First-principles data

DFT-HSE06 predicts that the barium gallium hydride BaGaH5 (space group F-43m) has a computed bandgap energy of 3.59 eV.